Computed values

| formula | space group | functional | largest screened d-shell local moment in the paramagnetic phase [Bohr magnetons] | largest instantaneous d-electron local moment [Bohr magnetons] |
|---|---|---|---|---|
| PtPdNi2 | P4/mmm | PBEsol+DMFT | 0.402 | 1.062 |